DFT results

Crystal & Functional & Result \\
\hline
Mo substitutional at the S site of freestanding single-layer 2H-WS2 & dielectric-dependent range-separated hybrid r2SCAN & most stable charge with Fermi level in mid gap 0.00 e; highest stable charge 1 e; lowest stable charge -1 e \\
free-standing h-BN monolayer with an Co adatom & dielectric-dependent range-separated hybrid r2SCAN & most stable charge with Fermi level in mid gap 0.00 e; highest stable charge 1 e; lowest stable charge -1 e \\
F_Se–V_Se complex with the vacancy across the layer in free-standing monolayer 2H-WSe2 & dielectric-dependent range-separated hybrid r2SCAN & most stable charge with Fermi level in mid gap 0.00 e; highest stable charge 1 e; lowest stable charge -1 e \\
Nb_Mo-V_Se defect pair in a free-standing 2H-MoSe2 monolayer & rev-vdW-DF2 & most stable charge with Fermi level in mid gap -1 e \\
Zr on Mo's site in free-standing monolayer 2H-MoS2 & rev-vdW-DF2 & most stable charge with Fermi level in mid gap -1 e \\
Ti_Hf defect in a free-standing 1T-HfSe2 monolayer & r2SCAN+rVV10 & most stable charge with Fermi level in mid gap 0.00 e \\
free-standing 2H-MoTe2 monolayer with an adsorbed Na atom & r2SCAN+rVV10 & most stable charge with Fermi level in mid gap 1 e \\
In on Sn's site in free-standing monolayer 1T-SnS2 & rev-vdW-DF2 & most stable charge with Fermi level in mid gap -1 e \\